DFT results

At the r²SCAN+rVV10 level, a neutral In vacancy (site 2 of 2) in In3Al2As5 (C2/m) (30-atom cell) shows an electronic density of states near the Fermi level (within about 0.4 eV) of 0.468 states/eV per atom.

According to r²SCAN+rVV10, Cr replacing Al (Cr$_{Al}$) in tau-MnAl (P4/mmm, No. 123) (site fraction 1/16) (remark: doubtful) has an electronic density of states near the Fermi level (within about 0.4 eV) of 0.538 states/eV per atom, a spin polarization near the Fermi level of -40.87 %, a total spin magnetic moment of the cell of 39.79 Bohr magnetons and a largest local spin magnetic moment μ$_{spin}$ of 3.185 Bohr magnetons.

According to DFT-r2SCAN, a neutral vacant Pt site (Va$_{Pt}$) (site 4 of 5) in NbMoPt$_{14}$ (P4/mmm, No. 123) (simulation box of 32 atoms) has an electronic density of states near the Fermi level (within about 0.4 eV) of 0.823 states/eV per atom.

At the MS-B86bl level, Li replacing Zn (Li$_{Zn}$) in ZnGeH$_6$ (R$\bar{3}$, No. 148) (site fraction 1/4) shows an electronic density of states near the Fermi level (within about 0.4 eV) of 0.104 states/eV per atom.

According to DFT-r2SCAN, O replacing F (O$_{F}$) in PtAgF$_6$ (P$\bar{3}$1c, No. 163) (O doping level: 8.33%) has an electronic density of states near the Fermi level (within about 0.4 eV) of 0.606 states/eV per atom.

According to DFT-HSE06, Re replacing Mn (Re$_{Mn}$) in Y$_2$MnNi$_4$P$_3$ (P$\bar{4}$m2, No. 115) (site fraction 1/4) has an electronic density of states near the Fermi level (within about 0.4 eV) of 0.373 states/eV per atom, a spin polarization near the Fermi level of 4.68 %, a total spin magnetic moment of the cell of 13.39 Bohr magnetons and a largest local spin magnetic moment μ$_{spin}$ of 4.097 Bohr magnetons.

At the HISS level, ScFe$_4$P$_2$ (P4$_2$/mnm, No. 136) shows an electronic density of states near the Fermi level (within about 0.4 eV) of 0.227 states/eV per atom, a spin polarization near the Fermi level of -54.19 % and a largest local spin magnetic moment μ$_{spin}$ of 2.821 Bohr magnetons.

According to WC, Ti$_4$Ni$_4$GeSi$_3$ (Pm, No. 6) (remark: doubtful: the average over energy may be far from the value at the Fermi level itself, and can even change the other way) has an electronic density of states near the Fermi level (within about 0.4 eV) of 0.534 states/eV per atom.

According to BEEF-vdW, Ba$_2$CuZnO$_4$ (P4/mmm, No. 123) has an electronic density of states near the Fermi level (within about 0.4 eV) of 0.098 states/eV per atom.

According to DFT-PBEsol, HfZr$_2$N$_3$ (P$\bar{6}$m2, No. 187) has an electronic density of states near the Fermi level (within about 0.4 eV) of 0.245 states/eV per atom.

According to DFT-PBEsol, neutral interstitial H (H$_{i}$) in La$_2$Pd$_4$InSi$_3$ (P$\bar{4}$m2, No. 115) (simulation box of 30 atoms) has an electronic density of states near the Fermi level (within about 0.4 eV) of 0.542 states/eV per atom.

At the DFT-r2SCAN level, Co substituting for Mg in Mg2FeO4 (I41/amd) (1 in 8) (remark: doubtful) shows an electronic density of states near the Fermi level (within about 0.4 eV) of 0.319 states/eV per atom, a spin polarization near the Fermi level of 99.64 %, a total spin magnetic moment of the cell of 17 Bohr magnetons and a largest local spin magnetic moment μ$_{spin}$ of 3.582 Bohr magnetons.

According to v2-sregTM, a neutral vacant C site (Va$_{C}$) in Hf$_2$Nb$_2$CN$_3$ (P4/mmm, No. 123) (simulation box of 32 atoms) has an electronic density of states near the Fermi level (within about 0.4 eV) of 0.397 states/eV per atom.

At the optPBE-vdW level, BaInTeO$_6$ (P312, No. 149) shows an electronic density of states near the Fermi level (within about 0.4 eV) of 0.786 states/eV per atom.

According to TASK, rock-salt HfN (Fm$\bar{3}$m, No. 225) has an electronic density of states near the Fermi level (within about 0.4 eV) of 0.261 states/eV per atom.

According to DFT-PBEsol, a neutral Ti-on-Fe antisite (site 2 of 3) in Ti4Fe3Pd (P4/mmm) (32-atom cell) has an electronic density of states near the Fermi level (within about 0.4 eV) of 0.920 states/eV per atom, a spin polarization near the Fermi level of 4.61 %, a total spin magnetic moment of the cell of 1.648 Bohr magnetons and a largest local spin magnetic moment μ$_{spin}$ of 0.480 Bohr magnetons.

According to DFT-r2SCAN, Pt2In3 (P-3m1) has an electronic density of states near the Fermi level (within about 0.4 eV) of 0.216 states/eV per atom.

At the DFT-PBEsol level, B replacing C (B$_{C}$) (next to 5 Al) in Al$_4$Zr$_2$C$_5$ (R$\bar{3}$m, No. 166) (site fraction 1/15) shows an electronic density of states near the Fermi level (within about 0.4 eV) of 0.219 states/eV per atom.

At the DFT (LDA) level, a neutral vacant Sb site (Va$_{Sb}$) (4-fold site) in Ca$_3$Ni$_2$Zn$_2$Sb$_4$ (P$\bar{3}$m1, No. 164) (simulation box of 33 atoms) shows an electronic density of states near the Fermi level (within about 0.4 eV) of 0.504 states/eV per atom.

According to DFT-r2SCAN, Sn$_2$SiGe$_2$ (Cm, No. 8) has an electronic density of states near the Fermi level (within about 0.4 eV) of 0.058 states/eV per atom.

According to DFT-PBEsol, HfTa$_2$WSi$_2$ (Fmm2, No. 42) has an electronic density of states near the Fermi level (within about 0.4 eV) of 0.607 states/eV per atom.

At the DFT-HSE06 level, neutral Ta on the Hf site (Ta$_{Hf}$) (3-fold site) in Hf$_2$Ta$_2$C$_3$ (R3m, No. 160) (simulation box of 28 atoms) (remark: doubtful: the average over energy may be far from the value at the Fermi level itself, and can even change the other way) shows an electronic density of states near the Fermi level (within about 0.4 eV) of 0.307 states/eV per atom.

According to DFT-r2SCAN, a neutral vacant Sn site (Va$_{Sn}$) in Y$_3$PtGa$_3$Sn$_2$ (P31m, No. 157) (simulation box of 27 atoms) has an electronic density of states near the Fermi level (within about 0.4 eV) of 0.426 states/eV per atom.

According to SCAN, Zr3N2 (R-3c) has an electronic density of states near the Fermi level (within about 0.4 eV) of 0.471 states/eV per atom.